{"formula": "tetragonal URuGa5", "sg": "#123", "xc": "r2SCAN", "density of states within about 0.4 eV of the Fermi level [states/eV per atom]": 0.601, "largest spin moment on one atom [μB]": 2.311}
{"formula": "rhombohedral ScNi2TaO6", "sg": "#146", "xc": "CHGNet 0.3.0 (machine-learned potential)", "volume [Å³/atom]": 11}